DFT results

When Ru₄Ir in P-6m2, hexagonal is calculated with SCAN, the mean density of states in a window of roughly ±0.4 eV centred on E_F is 0.771 states/eV per atom.